As measured, AlN (P63mc) has an ionisation energy of 9.5 eV (air-exposed epitaxial film, unchanged after sputter and anneal, synchrotron ARUPS). With HSE06@PBE, we obtain for the (110) cubic AlN surface (F-43m, No. 216) (7.8 Å film) an ionization potential of 6.40 eV.